DFT results

amorphous In-Ga oxide (In:Ga = 2:1), O atom (bonded to 2 In and 1 Ga; to 3 In and 1 Ga without the defect; 2.14 Å from the defect) at an O vacancy (charge +2; the missing O was bonded to 2 In and 1 Ga; nearest metals Ga at 2.1 Å, In at 2.3 Å, In at 2.4 Å, In at 3.4 Å and In at 3.6 Å) by HSE06 on r²SCAN geometries (remark: such values missed their lab check; a learned potential made the glass) -> ¹⁷O C_Q 4.17 MHz
amorphous multicomponent oxide with In, Ga and Zn cations in a mole ratio of 1:4:1, O atom (bonded to 3 Ga; 3.65 Å from the defect) (the lower in coupling of 2 such) at an O vacancy holding two H (charge +2; as one H on metal and a hydroxyl; the missing O was bonded to 2 Ga and 1 Zn; nearest metals Ga at 1.9 Å, Ga at 2.2 Å, Zn at 2.6 Å, Ga at 3.0 Å and Ga at 3.6 Å) by LAK on r²SCAN geometries (remark: such values missed their lab check; a learned potential made the glass) -> ¹⁷O C_Q 5.55 MHz
amorphous multicomponent oxide with In, Ga and Zn cations in a mole ratio of 3:2:1, O atom (neighbours Ga at 1.89 Å (which has 5 O), Ga at 1.96 Å (5 O), In at 2.33 Å (5 O), In at 2.64 Å (6 O); 2.73 Å from the defect) at interstitial H (charge -1; as H on metal; nearest metals In at 1.9 Å, In at 2.2 Å, In at 2.7 Å, In at 2.8 Å and Ga at 2.9 Å) by r²SCAN (remark: such values missed their lab check; a learned potential made the glass; usually not the lowest form at this charge) -> ¹⁷O C_Q 3.59 MHz, electric-field-gradient (EFG) asymmetry η 0.48
amorphous In-Zn oxide (In:Zn = 1:2), O atom (bonded to 2 In and 1 Zn; 3.94 Å from the defect) at an O vacancy (charge +2; the missing O was bonded to 2 In and 2 Zn; nearest metals Zn at 2.2 Å, In at 2.5 Å, In at 2.6 Å, Zn at 2.7 Å and Zn at 3.1 Å) by HSE06 on r²SCAN geometries (remark: such values missed their lab check; a learned potential made the glass) -> ¹⁷O C_Q 3.57 MHz